Simulation summary

According to PET-MAD-S 1.6 (machine-learned potential), Ta3WS6 (R3) (+1.6% uniaxial strain along [11-20]) has an energy relative to the unstrained structure of 1.566 meV atom⁻¹ and a uniaxial stress (+ tensile, − compressive) of 1.683 GPa. At the MACE-MPA-0 (machine-learned potential) level, stannite Cu2CdGeSe4 (I-42m) (+1.2% uniaxial strain along [110]) shows an energy relative to the unstrained structure of 0.638 meV atom⁻¹ and a uniaxial stress (+ tensile, − compressive) of 0.711 GPa. According to PET-OMAD-S (machine-learned potential), wurtzite-derived Mg2PN3 (under uniaxial strain of +2.4% in the [010] direction, other dimensions fixed) has an energy relative to the unstrained structure of 5.189 meV atom⁻¹ and a uniaxial stress (+ tensile, − compressive) of 6.261 GPa. At the SevenNet-l3i5 (machine-learned potential) level, FeCu12In3 (P4/mmm) (+4.5% uniaxial strain along [100], other dimensions held) shows an energy relative to the unstrained structure of 11.65 meV atom⁻¹ and a uniaxial stress (+ tensile, − compressive) of 5.839 GPa. At the PET-MAD-S 1.6 (machine-learned potential) level, Mg5ZnSe3Te3 (#156) (under biaxial strain of +0.75% in the (11-20) plane) shows an energy relative to the unstrained structure of 0.677 meV atom⁻¹ and a half-trace of the in-plane stress tensor (compression negative) of 0.508 GPa. According to PET-OMAD-S (machine-learned potential), Sc8Cd3Ag (#12) (+3.38% [010]/[100] shear strain) has an energy relative to the unstrained structure of 2.275 meV atom⁻¹ and a shear component of the stress tensor of 0.989 GPa. According to PET-MAD-S 1.6 (machine-learned potential), Y4Ir7Pb6 (#229) (-0.5% uniaxial deformation along [001]) has an energy relative to the unstrained structure of 0.308 meV atom⁻¹ and a uniaxial stress (+ tensile, − compressive) of -0.924 GPa. According to PBEsol, Pb4Sn3Se2Te5 (#160) ((0001)-plane biaxial strain: -2.25%, cell clamped out of plane) has an energy relative to the unstrained structure of 11.16 meV atom⁻¹ and a half-trace of the in-plane stress tensor (compression negative) of -2.672 GPa. At the MACE-MPA-0 (machine-learned potential) level, MgHf2Pt4Zn (#166) (+2.4% uniaxial deformation along [0001]) shows an energy relative to the unstrained structure of 3.984 meV atom⁻¹ and a uniaxial stress (+ tensile, − compressive) of 2.760 GPa. According to CHGNet 0.3.0 (machine-learned potential), UOsGa5 (#123) (under biaxial strain of +1% in the (100) plane) has an energy relative to the unstrained structure of 0.475 meV atom⁻¹ and a half-trace of the in-plane stress tensor (compression negative) of 0.526 GPa. According to EAM (force field), TiAl2 (#65) (under biaxial strain of +0.75% in the (100) plane) has an energy relative to the unstrained structure of 0.314 meV atom⁻¹ and a half-trace of the in-plane stress tensor (compression negative) of 0.334 GPa. At the PET-MAD-S 1.6 (machine-learned potential) level, TiNb3Ga4 (#25) (under biaxial strain of +1% in the (001) plane) shows an energy relative to the unstrained structure of 2.741 meV atom⁻¹ and a half-trace of the in-plane stress tensor (compression negative) of 2.692 GPa. According to r2SCAN, TiIr (#123) (-1.6% uniaxial deformation along [001]) (remark: doubtful) has an energy relative to the unstrained structure of 2.902 meV atom⁻¹. At the SevenNet-l3i5 (machine-learned potential) level, Ta5Mn (#65) ((001)-plane biaxial strain: -4.5%, cell clamped out of plane) shows an energy relative to the unstrained structure of 103.0 meV atom⁻¹ and a half-trace of the in-plane stress tensor (compression negative) of -23.18 GPa. According to PBEsol, Mg2Ge2P3As (#6) (-2% uniaxial deformation along [001]) has an energy relative to the unstrained structure of 1.676 meV atom⁻¹ and a uniaxial stress (+ tensile, − compressive) of -1.042 GPa. According to MACE-MPA-0 (machine-learned potential), pseudobrookite Sc2TiO5 (under biaxial strain of +1.6% in the (001) plane) has an energy relative to the unstrained structure of 6.418 meV atom⁻¹ and a half-trace of the in-plane stress tensor (compression negative) of 4.881 GPa. At the PBEsol level, 3R delafossite YCuO2 (under biaxial strain of -1.2% in the (10-10) plane) shows an energy relative to the unstrained structure of 4.044 meV atom⁻¹ and a half-trace of the in-plane stress tensor (compression negative) of -3.288 GPa. According to PET-OMAD-S (machine-learned potential), In4Al2P5As (#156) (under biaxial strain of -0.8% in the (0001) plane) has an energy relative to the unstrained structure of 1.397 meV atom⁻¹ and a half-trace of the in-plane stress tensor (compression negative) of -1.154 GPa. At the PBEsol level, chalcopyrite CuInS2 (+3% uniaxial deformation along [100]) shows an energy relative to the unstrained structure of 2.537 meV atom⁻¹ and a uniaxial stress (+ tensile, − compressive) of 1.392 GPa. At the PET-OMat-S (machine-learned potential) level, Mn2FeAl3 (#123) ((001)-plane biaxial strain: +2%, cell clamped out of plane) shows an energy relative to the unstrained structure of 9.703 meV atom⁻¹ and a half-trace of the in-plane stress tensor (compression negative) of 5.768 GPa. At the PET-OMat-S (machine-learned potential) level, a 2D sheet of GaB3N2P2 (uniaxially strained in-plane by -1%, normal to a shortest lattice vector) shows an energy relative to the unstrained structure of 1.257 meV atom⁻¹ and a uniaxial stress (tension positive) of -1.998 N/m. According to r²SCAN+D3(BJ), HgCl2 (#62) ((100)-plane biaxial strain: +4.5%, cell clamped out of plane) has an energy relative to the unstrained structure of 8.862 meV atom⁻¹ and a half-trace of the in-plane stress tensor (compression negative) of 1.195 GPa. According to PBEsol, CdGa4P4S (#160) (under biaxial strain of -0.75% in the (10-10) plane) has an energy relative to the unstrained structure of 1.366 meV atom⁻¹ and a half-trace of the in-plane stress tensor (compression negative) of -1.253 GPa. At the PET-OMat-S (machine-learned potential) level, Au8Ag (#139) (-0.5% uniaxial deformation along [110]) (remark: doubtful: it relaxed to a cell whose proportions differ from the given one's by over 8%) shows an energy relative to the unstrained structure of 0.074 meV atom⁻¹ and a uniaxial stress (+ tensile, − compressive) of -0.186 GPa.